Simulation summary

NbVO4 [Pmc21, no. 26] was studied in LDA+U (remark: doubtful: it includes the strain energy of another functional's geometry), where its excess enthalpy over a mechanical mixture of Pnma VO2 and Pnma NbO2 equals -215.1 meV atom⁻¹.